Within r2SCAN on r2SCAN+rVV10 geometries, reacted W(NtBu)2(NMe2)2 (turned into C12H31N4W (with H from the slab, on O)) on am-Al₂O₃ with a surface OH concentration of 7.2 per nm² (areal coverage of 0.45 per square nanometer) (remark: one small patch, and a learned potential made the glass; the surface is metastable, as it has a lower form; other products may be lower) is found to have a vacuum-level shift upon adsorption (vs. the adsorbate-free surface) of -0.65 eV. Reacted F2 (split into 2 × F (on Hf)) on F-terminated m-HfO₂(-111) (18.3 F nm⁻²) (areal coverage of 0.76 per square nanometer) was studied in r2SCAN on r2SCAN+rVV10 geometries (remark: the surface is metastable, as it has a lower form; other products may be lower), where its vacuum-level shift upon adsorption (vs. the adsorbate-free surface) equals -0.61 eV. Within r2SCAN on r2SCAN+rVV10 geometries, intact adsorbed MeOH on bare non-crystalline InGaZnO₄ (areal coverage of 0.86 per square nanometer) (remark: one small patch, and a learned potential made the glass) is found to have a vacuum-level shift upon adsorption (vs. the adsorbate-free surface) of -0.68 eV. Intact adsorbed HNMe2 on adsorbate-free Si(100) with buckled Si-Si dimers in a p(2×2) arrangement (areal coverage of 0.85 per square nanometer) was studied in r2SCAN on r2SCAN+rVV10 geometries, where its vacuum-level shift upon adsorption (vs. the adsorbate-free surface) equals -1.04 eV. Within r2SCAN on r2SCAN+rVV10 geometries, intact adsorbed NMe3 on α-cristobalite SiO2(101) with 4.9 single silanols per nm² (coverage 0.61 per nm²) is found to have a vacuum-level shift upon adsorption (vs. the adsorbate-free surface) of -0.52 eV. Within r2SCAN on r2SCAN+rVV10 geometries, intact adsorbed AlCl3 on bare β-Si3N4(0001) (coverage 0.67 per nm²) (remark: the surface is metastable, as it has a lower form; at best metastable, as a reacted form is lower) is found to have a vacuum-level shift upon adsorption (vs. the adsorbate-free surface) of -0.27 eV.